FeAu (space group No. 123)
functional: DFT-r2SCAN
C11: 226 GPa
C12: 119 GPa
C13: 133 GPa
C33: 209 GPa
C44: 68.3 GPa
C66: 31.6 GPa